DFT results

With r²SCAN+rVV10, we obtain for the (101) face of monoclinic titanium telluride TiTe3 (P21/m) an electron work function of 4.65 eV.

Calculations on the (11-22) face of AlB2-type MgB2 (P6/mmm) with r2SCAN yield an electron work function of 3.82 eV.

With r2SCAN, we obtain for the (201) surface of TmNiGa (Pnma) (no spin) an electron work function of 3.64 eV.

Calculations on the (001) face of tetragonal scandium aluminum selenide Sc5AlSe4 (I4/m) with r2SCAN yield an electron work function of 3.37 eV.

Calculations on the (0001) surface of Sc4HfN4 (R-3m) with r2SCAN yield an electron work function of 4.52 eV.

With r²SCAN+rVV10, we obtain for the (0001) surface of Pd2Te3 (R-3m) an electron work function of 4.87 eV.

Calculations on the (010) face of orthorhombic scandium gallium arsenide Sc2GaAs (Cmcm) with r2SCAN yield an electron work function of 4.07 eV.

With r2SCAN, we obtain for the (061) face of orthorhombic terbium copper silicide TbCuSi2 (Cmcm) an electron work function of 4.10 eV.

With r2SCAN, we obtain for the (12-1) face of triclinic scandium oxide Sc5O7 (P-1) an electron work function of 1.52 eV.

With r2SCAN, we obtain for the (130) face of orthorhombic intermetallic SrMg5Sn2 (Immm) an electron work function of 3.61 eV.

Calculations on the (11-20) surface of Mn2Al5 (P63/mmc) with r2SCAN yield an electron work function of 4.12 eV.

Calculations on the (021) surface of Ca5Al2 (Ibam) with r2SCAN yield an electron work function of 3.01 eV.